Simulation summary

O at the asymmetric 52.2° grain boundary (3 -4 0)/(2 -11 10) (Σ75) in CsCl-type NiAl, lowest arrangement found, 4.88 solute atoms per nm² / DFT (PBEsol) (remark: not checked against measurements; the solute changed the boundary's structure; a lower structure may exist) / mean segregation energy E_seg per solute atom referenced to the lowest-energy site in bulk NiAl (negative = favorable): -2.76 eV